DFT results

Co2PdNi (R-3m) / EAM (force field) / elastic constant C44: 50.54 GPa / Poisson's ratio (Hill average): 0.344 / longitudinal speed of sound in a polycrystal: 5.003 km/s / transverse speed of sound in a polycrystal: 2.440 km/s / elastic Debye temperature: 354.4 K
TlGaTe2 (thallium gallium telluride) (I4/mcm) / DFT (PBE) / elastic constant C44: 11.76 GPa / Poisson's ratio (Hill average): 0.269 / longitudinal speed of sound in a polycrystal: 2.326 km/s / transverse speed of sound in a polycrystal: 1.308 km/s / elastic Debye temperature: 136.3 K [experiment: Debye temperature = 155 K (TlSe type)]
NbRuAl2 (I-4m2) / PET-OMAD-S (machine-learned potential) / elastic constant C44: 47.69 GPa / Poisson's ratio (Hill average): 0.352 / longitudinal speed of sound in a polycrystal: 5.917 km/s / transverse speed of sound in a polycrystal: 2.827 km/s / elastic Debye temperature: 383.9 K
InPbTe2 (R-3m) / PET-OMAD-S (machine-learned potential) / elastic constant C44: 30.57 GPa / Poisson's ratio (Hill average): 0.320 / longitudinal speed of sound in a polycrystal: 2.957 km/s / transverse speed of sound in a polycrystal: 1.521 km/s / elastic Debye temperature: 161.5 K
Zn6S2SeTe3 (P3m1) / MACE-MPA-0 (machine-learned potential) / elastic constant C44: 15.62 GPa / Poisson's ratio (Hill average): 0.325
AgInSe2 (silver indium selenide) (P3m1) / MACE-MPA-0 (machine-learned potential) / elastic constant C44: 6.50 GPa
Mg2GeSiO6 (R3) / rigid-ion Morse (force field) / elastic constant C44: 63.84 GPa / highest zone-centre vibration of the computed cell: 892.4 cm⁻¹ / Poisson's ratio (Hill average): 0.302 / longitudinal speed of sound in a polycrystal: 8.564 km/s / transverse speed of sound in a polycrystal: 4.559 km/s / elastic Debye temperature: 714.0 K
Al2InGaO6 (R3) / DFT (PBEsol) / elastic constant C44: 97.82 GPa / highest zone-centre vibration of the computed cell: 688.2 cm⁻¹ / Poisson's ratio (Hill average): 0.276 / longitudinal speed of sound in a polycrystal: 7.825 km/s / transverse speed of sound in a polycrystal: 4.355 km/s / elastic Debye temperature: 677.0 K
Ba3SnO5 (I4/mcm) / rigid-ion Morse (force field) / elastic constant C44: 38.90 GPa / highest zone-centre vibration of the computed cell: 782.9 cm⁻¹
Si2CGe (I-42d) / r²SCAN+D3(BJ) / elastic constant C44: 136.2 GPa / Poisson's ratio (Hill average): 0.192 / Vickers hardness (empirical estimate): 16.43 GPa / longitudinal speed of sound in a polycrystal: 8.494 km/s / transverse speed of sound in a polycrystal: 5.245 km/s / elastic Debye temperature: 701.9 K
MgCdZnTe3 (P3m1) / MACE-MPA-0 (machine-learned potential) / elastic constant C44: 11.60 GPa
GaAl4As4P (I-4) / SevenNet-l3i5+D3(BJ) (machine-learned potential) / elastic constant C44: 43.25 GPa / highest zone-centre vibration of the computed cell: 419.1 cm⁻¹ / energy of mixing from GaAl4As5 and GaAl4P5 in the I-4 structure: -4.724 meV/atom / Poisson's ratio (Hill average): 0.322 / Vickers hardness (empirical estimate): 4.714 GPa / longitudinal speed of sound in a polycrystal: 5.593 km/s